Simulation summary

Compound; Space group; Case; Theory; Refractive index n of the film at 340 nm; Film k at 340 nm
Ag2Mo3Te6; P-31m; gap: HSE06, wavelength: 340, period: 93, width: 28, height: 140; r2SCAN+rVV10, with independent particles; 3.55; 2.46